First-principles data

| crystal | symmetry | method | remark | electron band mass [m₀] |
|---|---|---|---|---|
| GeSb2SeTe3 | R3m | r2SCAN+rVV10 | doubtful | 0.14 |
| Al4AsP3 | P-43m | PBEsol+D3(BJ) | - | 0.29 |
| Al3Hg2InSe8 | C2 | PW91 | - | 0.15 |
| BaAl2B2O7 | R32 | PBE | - | 0.54 |
| BiSSe2Y | R3m | LDA | - | 0.25 |
| YScAl4N6 | Pm | mBJ | - | 0.45 |
| Cd3MgZn2Te6 | P31m | PBEsol | - | 0.09 |
| LuNbO4 | P2/c | PBEsol | - | 2.36 |
| Al2ScGaO6 | Cm | BLYP | - | 0.38 |
| K2AlInTe4 | I-42m | PBE | - | 0.31 |
| Cd4S2Se3Zn | Imm2 | PBEsol | - | 0.08 |
| HfS4Sn | Imma | PBEsol | doubtful | 0.26 |
| Pt2S2Se4Ti | Cm | GLLB-SC | doubtful | 0.94 |
| HgS2Se2SnZn | C2 | GLLB-SC | - | 0.17 |
| BaO6SnSrTi | I-4 | PBE+U | - | 0.48 |
| AlInO3 | R3c | PBEsol | - | 0.29 |